Simulation summary

When the Ga4CuIr2Sr (11-20) surface (space group No. 166) (film thickness 4.2 Å) is calculated with vdW-DF-cx (remark: doubtful), the density of states within about 0.2 eV of the Fermi level is 0.448 states/eV per atom. When the (0001) surface of RbMo3Se3 (space group P63/m) (8.9 Å film) is calculated with DFT-LDA (remark: doubtful: it includes the strain energy of another functional's geometry), the surface energy is 1.04 J/m2. When Ga substituting for Si (4-fold site) in Sr2Cu4ZnSi3 (space group C222) (1 in 9) is calculated with r2SCAN meta-GGA, the density of states within about 0.4 eV of the Fermi level is 0.383 states/eV per atom. We ran DFT (PBEsol) on a neutral Au-on-Se antisite defect (AuSe) (next to 3 Au, 2 Ba and 1 Sc) in AuScBaSe3 (space group No. 11) (supercell size: 24 atoms, reference: pure elements) and found that its formation energy is 1.88 eV.